At the a mean-field microkinetic model on RPBE//rev-vdW-DF2 (worse than guessing on published processes) level, thermal ALD of Rh on Rh(111) from [RhCl(CO)2]2, then CH3OH (doses: 10 Pa for 2 s then 100 Pa for 10 s, with 5 s purges) (remark: this model missed its lab check; the model has no sink for the precursor's carbon, so any that stays limits growth; no growth of Rh; that may be false, as this functional puts deposition too far uphill) shows a net Rh growth per cycle (100 °C) of 0.0059 atoms/nm².